Simulation summary

Within r²SCAN, PPbPd5 (P4/mmm) is found to have a colour CIELAB (L*) of 82, a colour CIELAB (a*) of -1, a colour CIELAB (b*) of 5 and a colour CIELAB (C*) of 5.

Within r²SCAN, AgCu3 (P2_1/m) is found to have a colour CIELAB (L*) of 86, a colour CIELAB (a*) of 1, a colour CIELAB (b*) of 7 and a colour CIELAB (C*) of 7.